Computed values

With B2GP-PLYP-D3(BJ)//ωB97X-D3(BJ), we obtain for the SiH + Br⁻ channel of DEA to gaseous SiHBr (remark: not checked against measurements) a thermochemical onset at 0 K of 0.46 eV.
Calculations on the gas-phase ion-pair formation e⁻ + RuCp(allyl)(CO) → RuCp(allyl)⁻ + CO⁺ + e⁻ with ωB97M-V//ωB97X-D3(BJ) (remark: not checked against measurements) yield a thermochemical onset at 0 K of 15.50 eV.